First-principles data

hydroxylated monoclinic HfO2(-111) surface (2.3 terminal OH/nm², 2.3 bridging OH/nm²), surface O atom (bonded to Hf, and to Hf of the adsorbate; accepting an H bond from O; level with the adsorbate-free surface's top heavy atom) beside the adsorbed product of the step O-Hf(NMe2)3* → O-Hf(NMe2)(NMeCH2)* + HNMe2 (earlier: Hf(NMe2)4 binds at O-H and loses NMe2 as HNMe2), coverage = 0.76/nm2
functional: r2SCAN+rVV10
remark: the product may have lower forms
r(O-Hf): 2.04 Å
oxygen–hafnium bond distance to the adsorbate: 1.92 Å
length of the hydrogen bond accepted from oxygen, measured between H and the acceptor: 2.02 Å